Computed values

compound & symmetry & system & functional & calculated minimum direct band gap [eV] \\
\hline
Ca2GeO6Si & #225 & using the Sr2SiGeO6 cell parameters & HSE06 & 3.111 \\